transition-state theory on ωB97M-V//r2SCAN+rVV10 run on OH/NH-covered β-Si3N4(0001), with 6.0 OH nm⁻² and 6.0 NH nm⁻², tetrakis(tert-butoxo)hafnium adsorbed, A = 1.50 nm² per cell (remark: not checked against measurements; the slab has a lower form) finished: activation energy for molecular desorption from the Arrhenius equation at 250 °C = 1.10 eV, log10 of the rate coefficient for molecular desorption in s⁻¹ at 150 °C = 8.2, log10 of the rate coefficient for molecular desorption in s⁻¹ at 250 °C = 10.7, log10 of the rate coefficient for molecular desorption in s⁻¹ at 350 °C = 12.4